1. dehydrated amorphous SiO2 with strained, exposed Si sites and 1.4 free OH/nm², N atom (bonded to 2 C and Zr; one of 2 alike) of intact adsorbed Zr(NMe2)4, surface coverage 0.69 nm⁻²: HSE06 ΔSCF on r²SCAN+rVV10 geometries (remark: its lab check passed, but had no case like this; one small patch, and a learned potential made the glass; the surface is metastable, as it has a lower form) N 1s core ionization energy (relative to the vacuum level of the surface with no adsorbate, calibrated using one experimental peak) 404.43 eV
2. bare Ir(111), N atom (bonded to C and W) of intact adsorbed W(NtBu)2(NMe2)2, coverage 0.63 per nm²: RPBE ΔSCF on r²SCAN+rVV10 geometries (remark: its lab check passed, but had no case like this; a charge-transfer final state, so the main line may lie higher) N 1s BE (vs. E_F, one-point calibration to experiment) 396.67 eV
3. m-HfO2(010) with TiN(001) top and bottom electrodes and 7.5 additional O atoms per nm², added N atom (bonded to 2 Ti at 1.78 to 1.96 Å and 1 Hf at 2.05 Å; 1.5 Å into the monoclinic HfO2(010) from the electrode's outer plane) at N on O's site (1.5 Å into the monoclinic HfO2(010) from the electrode's outer plane) in a stack: PBEsol ΔSCF on r²SCAN geometries (remark: atoms' shifts narrowly missed their lab check; one small model of the interface; includes a wider rearrangement of the stack) N 1s core-electron binding energy (CEBE) from the Fermi level, with one-line calibration to experiment 395.68 eV, ΔE_B(N 1s) relative to the electrode-interior average without the defect -1.61 eV, N 1s initial-state shift with respect to the average binding energy in the electrode interior of the defect-free stack -1.78 eV, contribution of final-state effects to the nitrogen 1s XPS shift from the mean peak position inside the electrode of the defect-free system 0.17 eV
4. TaN(100) (cubic, clean, distorted), surface N atom (bonded to 4 Ta, and to Ta of the adsorbate; 0.4 Å above the adsorbate-free surface's top heavy atom) beside intact adsorbed Ta(NMe2)5, surface coverage 0.65 nm⁻²: RPBE ΔSCF on r²SCAN+rVV10 geometries (remark: its lab check passed, but had no case like this; the thin slab distorts; the surface is metastable, as it has a lower form; partly dissociated, with a bond stretched by over 18%; the slab is probably too thin, so it may be 0.4 eV off) N 1s BE (vs. E_F, one-point calibration to experiment) 397.84 eV, N 1s BE shift from the substrate signal -0.61 eV
5. AlN(10-10) (clean surface), surface N atom (bonded to 3 Al, and to Al of the adsorbate; level with the adsorbate-free surface's top heavy atom) beside reacted AlMe2(OiPr) (split into C4H10AlO (on Al and N) and CH3 (on Al)), surface coverage 0.59 nm⁻²: HSE06 ΔSCF on r²SCAN+rVV10 geometries (remark: its lab check passed, but had no case like this; other products may be lower) N 1s core ionization energy (relative to the vacuum level of the surface with no adsorbate, calibrated using one experimental peak) 401.08 eV, N 1s BE shift from the substrate signal -0.04 eV
6. Si(100)-(2×1), with one F on each dimer atom, N atom (in C2H6N; bonded to 2 C, and to Si of the surface) of reacted Ta(NMe2)5 (split into C8H24FN4Ta (with F from the slab, with no bond to the surface) and C2H6N (on Si)), coverage 0.85 per nm²: r²SCAN ΔSCF on r²SCAN+rVV10 geometries (remark: its lab check passed, but had no case like this; other products may be lower) N 1s core ionization energy (relative to the vacuum level of the surface with no adsorbate, calibrated using one experimental peak) 404.03 eV
7. Ge(100)-(2×1), with one OH and one H on each dimer, and every OH on the same side of the row, N atom (in C8H25HfN4; bonded to 2 C and Hf; one of 2 alike) of reacted Hf(NMe2)4 (turned into C8H26HfN4O (with H2O from the slab, on Ge and O)), coverage 0.78 per nm²: PBEsol ΔSCF on r²SCAN+rVV10 geometries (remark: its lab check passed, but had no case like this; other products may be lower) N 1s core ionization energy (relative to the vacuum level of the surface with no adsorbate, calibrated using one experimental peak) 401.88 eV
8. clean anatase TiO2(101) surface, N atom (in C4H12HfN2; bonded to 2 C and Hf, and to Ti of the surface) of the adsorbed product of the step Hf(NMe2)3* → Hf(NMe2)2* + NMe2* (earlier: Hf(NMe2)4 dissociates at its bond to NMe2), surface coverage 0.86 nm⁻²: r²SCAN ΔSCF on r²SCAN+rVV10 geometries (remark: its lab check passed, but had no case like this; the product may have lower forms) N 1s core ionization energy (relative to the vacuum level of the surface with no adsorbate, calibrated using one experimental peak) 403.32 eV
9. clean (10-10) surface of wurtzite ZnO, N atom (in C6H18N3Zr; bonded to 2 C and Zr, and to Zn of the surface; one of 2 alike) of the adsorbed product of the step Zr(NMe2)4 → Zr(NMe2)3* + NMe2*, surface coverage 0.75 nm⁻²: r²SCAN ΔSCF on r²SCAN+rVV10 geometries (remark: its lab check passed, but had no case like this; the product may have lower forms) N 1s core ionization energy (relative to the vacuum level of the surface with no adsorbate, calibrated using one experimental peak) 403.73 eV
10. aminated monoclinic HfO2(001) (bridging NH2: 3.8 nm⁻², bridging OH: 3.8 nm⁻²), N atom (bonded to 2 C, and to Hf of the surface) of intact adsorbed pyridine, surface coverage 0.95 nm⁻²: HSE06 ΔSCF on r²SCAN+rVV10 geometries (remark: its lab check passed, but had no case like this; the surface is metastable, as it has a lower form) N 1s core ionization energy (relative to the vacuum level of the surface with no adsorbate, calibrated using one experimental peak) 404.51 eV
11. (111) face of TiN with NH filling all positions of the missing next nitrogen layer, surface N atom (bonded to 3 Ti, and to Zn of the adsorbate; level with the adsorbate-free surface's top heavy atom) beside the adsorbed product of the step N-H* + ZnEt2 → N-ZnEt* + C2H6, surface coverage 1.08 nm⁻²: r²SCAN ΔSCF on r²SCAN+rVV10 geometries (remark: its lab check passed, but had no case like this; an idealized termination; the product may have lower forms) N 1s BE (vs. E_F, one-point calibration to experiment) 396.04 eV, N 1s BE shift from the substrate signal -1.18 eV, initial-state contribution to the N 1s core-level shift relative to the substrate peak -1.16 eV, final-state component of the N 1s CLS (referenced to the substrate line) -0.02 eV
12. β-Si3N4(0001) with 6.0 NH2 and 6.0 NH per nm², surface N atom (bonded to Si, and to W of the adsorbate; accepting an H bond from N; level with the adsorbate-free surface's top heavy atom) beside the adsorbed product of the step N-WCl4* + N2H4 → N-WCl3(NHNH2)* + HCl (earlier: WCl5 binds at N-H and loses Cl as HCl), coverage 0.67 per nm²: r²SCAN ΔSCF on r²SCAN+rVV10 geometries (remark: its lab check passed, but had no case like this; the product may have lower forms) N 1s core ionization energy (relative to the vacuum level of the surface with no adsorbate, calibrated using one experimental peak) 400.46 eV, N 1s BE shift from the substrate signal 0.04 eV, initial-state contribution to the N 1s core-level shift relative to the substrate peak 0.51 eV, final-state component of the N 1s CLS (referenced to the substrate line) -0.47 eV
13. bare Si0.5Ge0.5(100) slab with surface dimers buckled in a p(2 × 2) pattern, N atom (bonded to 2 C and Hf, and to Si of the surface) of intact adsorbed HfCp(NMe2)3, surface coverage 0.82 nm⁻²: r²SCAN ΔSCF on r²SCAN+rVV10 geometries (remark: its lab check passed, but had no case like this; one random arrangement of the alloy; partly dissociated, with a bond stretched by over 18%; at best metastable, as a reacted form is lower) N 1s core ionization energy (relative to the vacuum level of the surface with no adsorbate, calibrated using one experimental peak) 404.05 eV
14. bare C54-TiSi2(001), N atom (bonded to C and Ta) of intact adsorbed Ta(NtBu)(NEt2)3, coverage 0.64 per nm²: r²SCAN ΔSCF on r²SCAN+rVV10 geometries (remark: its lab check passed, but had no case like this; the thin slab distorts; the surface is metastable, as it has a lower form; partly dissociated, with a bond stretched by over 18%; at best metastable, as a reacted form is lower; a bond of the surface opens) N 1s BE (vs. E_F, one-point calibration to experiment) 396.86 eV
15. SiO2 on InGaZnO4 (both amorphous, model 2), added N atom (bonded to 1 Ga at 1.91 Å, 2 Zn at 1.93 to 2.02 Å and 1 In at 2.09 Å; 2.2 Å into the amorphous InGaZnO4 from the interface) at an O vacancy with 2 N in place of 2 O beside it (charge 0; 1.3 Å into the amorphous InGaZnO4 from the interface) in a stack: PBEsol ΔSCF on HSE06 geometries (remark: atoms' shifts narrowly missed their lab check; one small model of the interface; includes a wider rearrangement of the stack; atoms move off their sites) N 1s BE vs. amorphous InGaZnO4 VBM (calibrated to one measured line) 395.72 eV
16. clean (111) surface of platinum, N atom (in C2H6N; bonded to 2 C, and to 2 Pt of the surface) of the adsorbed product of the step Ti(NMe2)4 → Ti(NMe2)3* + NMe2*, surface coverage 0.94 nm⁻²: PBEsol ΔSCF on r²SCAN+rVV10 geometries (remark: its lab check passed, but had no case like this; the program warned about the relaxation's electronic state; the product may have lower forms) N 1s BE (vs. E_F, one-point calibration to experiment) 398.73 eV
17. hydroxylated (-111) surface of monoclinic ZrO2 with 4.5 bridging OH groups per nm², N atom (bonded to 2 C, and to Zr of the surface) of intact adsorbed imidazole, surface coverage 0.75 nm⁻²: HSE06 ΔSCF on r²SCAN+rVV10 geometries (remark: its lab check passed, but had no case like this) N 1s core ionization energy (relative to the vacuum level of the surface with no adsorbate, calibrated using one experimental peak) 404.43 eV
18. GaN(10-10) (clean surface), surface N atom (bonded to 3 Ga, and to C of the adsorbate; 0.1 Å above the adsorbate-free surface's top heavy atom) beside intact adsorbed hexafluoroacetylacetone (enol), surface coverage 1.01 nm⁻²: r²SCAN ΔSCF on r²SCAN+rVV10 geometries (remark: its lab check passed, but had no case like this; at best metastable, as a reacted form is lower) N 1s core ionization energy (relative to the vacuum level of the surface with no adsorbate, calibrated using one experimental peak) 402.52 eV, N 1s BE shift from the substrate signal 0.73 eV, initial-state contribution to the N 1s core-level shift relative to the substrate peak 0.42 eV, final-state component of the N 1s CLS (referenced to the substrate line) 0.31 eV